r2SCAN+rVV10 gives an individual H atom on the (211) surface of W (remark: not checked against measurements; the program warned about an electronic state; the slab's magnetism may be an artefact) an adsorption energy relative to the free atom (negative = bound) of -3.497 eV.
r2SCAN+rVV10 gives an F atom (in F4S, which has no bond to the surface; bonded to S; one of 2 alike) of reacted SF6 (split into F4S (with no bond to the surface) and 2 × F (on Si)) on NH2/H-terminated Si(100)-(2×1) (one of each per dimer, all NH2 on the same side of the dimer row) (coverage = 0.85/nm2) (remark: other products may be lower) a d_F-S of 1.57 angstrom and a height h above the top non-H atom of the adsorbate-free slab of 3.3 angstrom.
r2SCAN+rVV10//rev-vdW-DF2 gives the reaction SiHCl3* → SiHCl2* + Cl* on Si-terminated tetragonal MoSi2(112) precovered with 16.9 Si per nm² (1.24 nm² cell) (remark: the same calculation in rev-vdW-DF2 missed its lab check on clean surfaces' barriers; the surface itself rearranges; the layer rearranges into a lower form than its reference; the layer has a lower arrangement that the search missed; counts from the reactant's rearranged layer; the top may be too high, as its layer is in a higher form than the reactant's) an E_TS − E_IS, with the adsorbed reactant as initial state of 0.69 eV.
r2SCAN meta-GGA predicts that a fluorine–silicon defect pair (FO–SiHf) in HfZrO4 (hafnium zirconate) (Pc) (polar orthorhombic phase, Hf and Zr in alternate (001) planes, charge +1, at a 3-fold site of O, C1 symmetry, local vibrational mode: the highest of 3) (remark: its lab check passed, but had no case like this) has a mode frequency (harmonic) of 981 cm-1, a harmonic frequency with the defect's ²⁸Si replaced by ³⁰Si of 967 cm-1 and a harmonic LVM frequency with one ¹⁶O located 1.62 Å from the defect Si replaced by ¹⁸O of 963 cm-1.
transition-state theory with Eckart tunneling on r2SCAN-D4//ωB97X-D3(BJ) gives the protolytic elimination of HCl from WCl5 + CH3CH2OH to form W(CH3CH2O)Cl4 in the gas phase (remark: the same calculation in ωB97M-V missed its lab check on rates; overstated, as the saddle lies below the reactants; strong spin-orbit coupling is left out) a log10(k_∞/cm³ molecule⁻¹ s⁻¹) at 100 °C of -11.4, a log10(k_∞/cm³ molecule⁻¹ s⁻¹) at 200 °C of -12.1, a log10(k_∞/cm³ molecule⁻¹ s⁻¹) at 300 °C of -12.4 and a log10(k_∞/cm³ molecule⁻¹ s⁻¹) at 400 °C of -12.7.
TASK on r2SCAN geometries predicts that heavily doped AlAs (F-43m) with 1.56% substitution of Al by Si ([Si] = 3.4×10²⁰ cm⁻³) (periodic dopants in charge state q = 0, undoped lattice parameters from r2SCAN, w/o SOC) (remark: the same calculation in HSE06 missed its lab check) has a calculated doping-induced band gap change between the host-like band edges of -0.047 eV.
RPBE//rev-vdW-DF2 gives the reaction Ru(PhEt)(chd)(g) + O3(g) → Ru(s) + PhEt(g) + C6H6(g) + O2(g) + H2O(g) (PhEt: ethylbenzene, chd: 1,3-cyclohexadiene) (remark: this method missed its lab check, putting depositions too far uphill) an E_elec(products) − E_elec(reactants) of -5.23 eV, a free energy change of the reaction at 200 °C, 1 bar of each gas of -6.82 eV, a free energy change of the reaction at 300 °C, 1 bar of each gas of -7.15 eV and a free energy change of the reaction at 400 °C, 1 bar of each gas of -7.47 eV.
LC-ωPBE-D3(BJ)/SMD//B3LYP-D4 gives Si–Si bond cleavage in the SiGe cluster model SiF3-Si(SiH3)(GeH3)2 by OH⁻ in aqueous solution (with 3 extra explicit water molecules and 1 M etchant, via an associative route) (remark: this method missed its lab check) a Gibbs energy change from the separated reactants to the first intermediate (adduct) at 25 °C of -68.2 kJ mol⁻¹, a ΔG(separated reactants → TS2) for Si–Si bond cleavage at 25 °C of -5.6 kJ mol⁻¹, a ΔG(separated reactants → Int2) at 25 °C, with the bond cleaved and a new substituent on the central atom of -12.0 kJ mol⁻¹, a Gibbs energy at 25 °C of the third reaction intermediate (bond broken, new group bonded to the center) minus that of the separated reactants of -2.7 kJ mol⁻¹, a ΔG(TS4) vs. separated reactants (H transfer, 25 °C) of -5.9 kJ mol⁻¹ and a ΔG of the product complex vs. separated reactants (25 °C) of -150.2 kJ mol⁻¹.
RPBE on rescaled rev-vdW-DF2 geometries gives a layer of atomic F on the ferromagnetic Ni(111) surface (10.5 × 10¹⁴ F atoms/cm²) (remark: the same calculation in rev-vdW-DF2 missed its lab check on pure metals) an average F adsorption energy referenced to gaseous HF less half a H2 molecule, negative if exothermic of 0.16 eV.
PBEsol ΔSCF on r2SCAN+rVV10 geometries predicts that a C atom (in C5HCuF6O2; bonded to O and 2 C; one of 2 alike) of the adsorbed product of the step O-H* + Cu(hfac)2 → O-Cu(hfac)* + Hhfac on hydroxylated α-cristobalite SiO2(101) (single silanols, 4.9 OH/nm²) (coverage = 0.61/nm2) (remark: not checked against measurements; the product may have lower forms; less sure, as electrons probably drifted into a level that the hole pulls down) has a C 1s XPS peak shift in binding energy, referenced to C with 4 bonded H neighbours in CH4 vapour of 2.68 eV.
GGA-PBEsol predicts that the band of the C-H stretch of CH bonded to two C and two Mo (4 modes per cell) at the reacting site before the step C5H5* + H* → CpH (earlier: CpH dissociates at a bond to H) on uncovered (110) face of molybdenum (cell area 1.1 nm²) (remark: such values missed their lab check in r2SCAN+rVV10) has an intensity-weighted ⟨ν̃_harm⟩ of 3047 cm-1.
BEEF-vdW on rescaled rev-vdW-DF2 geometries gives interstitial C beneath the TiN(100) surface (1.4 C/nm², most stable site at a depth of 2.15–4.3 Å) (remark: the same calculation in rev-vdW-DF2 missed its lab check on pure metals; a host atom moved far off its site; reference state: run without spin, though it may be magnetic) a ΔE vs. C(ads) of 2.48 eV.
HSE06 hybrid DFT gives platinum substituting for gallium (PtGa) in zinc-blende gallium monoarsenide (F-43m) (charge 0, spin 3/2, about Td symmetry, nucleus: Ga with 4 As at 2.45 to 2.46 Å, 3.99 Å from the atom with the most spin, mean of 12 alike) (remark: the ground state is unsure; the isotropic part lacks core polarization) an isotropic hyperfine parameter a(⁶⁹Ga) of 16.8 MHz and a ⁶⁹Ga anisotropic hyperfine parameter b (A∥ = a + 2b) of 2.22 MHz.
r2SCAN+rVV10 predicts that the etch step *AlF2 + *O + HF(g) + HF(g) → *AlF2-F + *O-H + HF(g) (HF splitting its H-F bond over AlF2 and O, with a second HF as the proton's relay) on fluorinated α-Al2O3(0001) with surface densities of 5.1 nm⁻² terminal F and 5.1 nm⁻² bridging F (1.37 nm² surface cell) (remark: other bonds change too; the product isn't quite the equation's) has a ZPE correction to the reaction energy (separated reactants → separated products) of 0.12 eV.
rev-vdW-DF2 predicts that SiH2I2 adsorbed on the Ni/Si-terminated (111) surface of NiSi precovered with 1.9 dmap per nm² (1.54 nm² cell, dmap: 1-dimethylamino-2-propoxide) (remark: the layer has a lower arrangement that the search missed) has a net atoms-in-molecules (AIM) charge of the adsorbate of -0.42 e, a work-function difference between the surface with and without the adsorbate of 1.59 eV and a highest unscaled harmonic adsorbate frequency ω_max of 2079 cm-1.
r2SCAN+rVV10 predicts that antipolar orthorhombic (Pbca) HfO2 with Mg on 3.12% of the cation sites and Mo on 3.12% of the cation sites (stress-free, one quasi-random Hf30MgMoO64 cell) has a Mg effective coordination number of 6.3, a mean bond distance of Mg to its bonded neighbours of 2.161 angstrom, a Hf effective coordination number of 6.8, a mean bond distance of Hf to its bonded neighbours of 2.130 angstrom, a Mo effective coordination number of 6.4 and a mean bond distance of Mo to its bonded neighbours of 1.976 angstrom.
HSE06 hybrid DFT predicts that a tantalum–nitrogen defect pair (Ta_Hf–N_i) in baddeleyite-type hafnium(IV) oxide (lowest-energy configuration for each charge state) (remark: the pair may not be bound; not checked against measurements) has a charge-state +3 relaxation volume, Fermi level pinned to the valence band edge of 1.8 Å³ and a trace of the relaxation volume tensor for q = +3, E_F at the CBM of 1.9 Å³.
rev-vdW-DF2 predicts that the reaction Ru(cyclo[CCHCHCHCH])* → Ru* + cyclo[CCHCHCHCH]* on Ru/Si-terminated CsCl-type RuSi(110) precovered with 14.4 Si per nm² (surface cell area 0.97 nm²) (remark: this method missed its lab check on clean surfaces' barriers; the surface itself rearranges; the layer rearranges into a higher form than its reference, and a lower one may exist; only an estimate, as no saddle converged) has an E_a of the reverse step, with the products adsorbed apart as the reference of 2.00 eV.
transition-state theory on RPBE with rev-vdW-DF2's prefactor gives a lone In ad-atom directly on RuAl(110), with no layer in between (remark: the same calculation in r2SCAN+rVV10 missed its lab check on barriers) a single-path hopping rate in the second most favorable direction at 25 °C of 1600 s⁻¹, a single-path hopping rate in the second most favorable direction at 100 °C of 110000 s⁻¹, a single-path hopping rate in the second most favorable direction at 250 °C of 1.4e+07 s⁻¹ and a single-path hopping rate in the second most favorable direction at 400 °C of 2.1e+08 s⁻¹.
r2SCAN+rVV10 gives Mg_4 cluster on the clean W-terminated WC(0001) surface (minimum-energy configuration found, non-reacted with the surface) (remark: this method missed its lab check) a −E_form per atom of the adsorbed cluster, relative to isolated adatoms (positive = stable) of 0.18 eV, a formation energy per atom with respect to bulk metal of -0.35 eV, a binding energy per atom relative to free atoms (positive = bound) of 2.16 eV and an E_frag (2 + 2 atoms, fragments adsorbed) of 0.38 eV.
r2SCAN on HSE06 geometries gives a niobium–vacancy defect pair (NbZr–VO) in monoclinic zirconium(IV) oxide (P2_1/c) (charge -2, spin 1/2, on the O site with 4 Zr at a mean 2.21 Å, about C1 symmetry, nucleus: O with 3 Zr at 2.04 to 2.17 Å, 3.55 Å from the atom with the most spin) (remark: the sign means little, as η is near 1) a ¹⁷O quadrupolar coupling constant C_Q of 0.60 MHz.
rev-vdW-DF2 predicts that the reaction Ir(Me-amd)(CO)2* → Ir(CH3NC(CH3)NCH2)(CO)2* + H* on Ir(111) precovered with 5.6 CO per nm² (1.61 nm² cell, Me-amd: N,N'-dimethylacetamidinate) has a breaking C-H bond distance at the TS of 1.53 angstrom, a ν‡ (magnitude of the imaginary frequency, fixed slab) of 796 cm-1, a net Bader charge of the adsorbate at the transition state of -0.06 e and a zero-point energy correction to the forward activation energy of -0.09 eV.
r2SCAN meta-GGA gives interstitial Cl in Ti2N (P42/mnm) (another low site, Cl next to 6 Ti and 2 N, 1.77 Å from the nearest ideal Ti site) a Bader charge on Cl of -1.04 e and a Bader atomic volume of chlorine of 15.2 Å³.
r2SCAN meta-GGA predicts that a gallium–gallium defect pair (GaIn–GaIn) in bixbyite diindium trioxide (lowest-energy configuration for each charge state) (remark: the pair may not be bound; one charge would lose its carrier to a band; not checked against measurements) has a charge-state transition level (+1/0) referenced to the VBM of -0.06 eV, a d(E_T − E_V)/dp, +1/0 level of -13 meV/GPa and a d(E_C − E_T)/dp, +1/0 level of 47 meV/GPa.